- cubic Ru [Fm-3m], pure shear stress on the (111) plane in the [1-10] direction: DFT-r2SCAN (remark: past the first instability in r2SCAN) d_min(Ru–Ru) at peak stress (neighbor pairs of the unstrained lattice) 2.55 angstrom, largest separation of initially neighboring ruthenium atoms at the highest stress reached 2.96 angstrom
- bare, unpassivated (001) surface of the C54 polymorph of TiSi2, C atom (bonded to 2 H, N and C; one of 4 alike) of intact adsorbed Hf(NEtMe)4, adsorbate coverage of 0.64 per nm²: PBEsol ΔSCF on r2SCAN+rVV10 geometries (remark: not checked against measurements; the thin slab distorts; the surface is metastable, as it has a lower form; the hole is probably overscreened in this small cell; a charge-transfer final state, so the main line may lie higher) core-level C 1s binding-energy shift (relative to C bonded to 2 H, N and C in gaseous Hf(NEtMe)4, after adding the adsorbate-free surface's work function) -0.37 eV
- α-Al2O3 [R-3c], germanium-on-aluminum substitution complexed with a calcium-on-aluminum substitution, charge -1, spin 1/2, about C3 symmetry, nucleus: Al with 6 O at 1.84 to 1.99 Å, 3.51 Å from the atom with the most spin, mean of 3 alike: DFT-HSE06 (remark: this charge is never the stable one; the isotropic part lacks core polarization) ²⁷Al isotropic hyperfine coupling constant 7.54 MHz, ²⁷Al anisotropic hyperfine constant b (A∥ = a + 2b) 0.67 MHz
- 3C-SiC crystal (F-43m) with 1.5×10²¹ selenium atoms per cubic centimeter incorporated on 3.12% of its silicon sites, ordered doping, neutral -43m-symmetry centers, lattice parameters constrained to undoped r2SCAN values, excluding spin-orbit coupling: HSE06 on r2SCAN geometries (remark: not checked against measurements; another form is close in energy, and other methods may prefer it) band-unfolding weight on the Fermi surface 69 %, Se contribution to the band at the Fermi level 15 %, host band weight on the substitution site before doping (at the Fermi surface) 2.2 %